Computed values

amorphous HfO$_{2}$ film with W(110) top and bottom electrodes and 6.2 × 10¹⁴ cm⁻² of extra oxygen, W atom (bonded to 1 H at 1.89 Å, 1 O at 2.33 Å and 6 W at 2.67 to 3.22 Å; bonded to the added H; in the electrode's outer plane) at H on O's site (1.3 Å outside the electrode's outer plane) in a stack / PBEsol ΔSCF on r2SCAN geometries (remark: atoms' shifts narrowly missed their lab check; one small model of the interface; the stack has a lower, rebuilt form) / W 4f binding energy shift with respect to the same atom without the defect: -0.23 eV / W 4f core-level shift in the initial-state approximation, with respect to the same atom in the absence of the defect: -0.24 eV / core-hole screening contribution to the W 4f shift with respect to the same atom in the absence of the defect: 0.01 eV
2H-WSe2 (P63/mmc), Nb on W's site next to O on Se's site, 2H polytype, at the measured lattice, charge -1, atom: W with 1 O at 2.06 Å and 5 Se at 2.52 to 2.54 Å, 2.1 Å from the defect / r2SCAN ΔSCF (remark: such values missed their lab check, which had only other elements) / ΔE$_{B}$(W 4f) relative to the perfect crystal: -0.16 eV / W 4f BE shift due to initial-state effects, relative to the perfect lattice: -0.16 eV / core-hole screening component of the tungsten 4f XPS chemical shift vs. the defect-free crystal: 0.00 eV